With GGA-PBEsol, we obtain for W substituting for Ti at the (011) twin boundary in C54 TiSi2 (one solute atom per 1.13 nm², with a the shortest axis and c the longest) (remark: not checked against measurements) a ΔE$_{seg}$ for the lowest-energy segregation site, bulk TiSi$_2$ substitutional reference (negative = attractive) of 0.09 eV.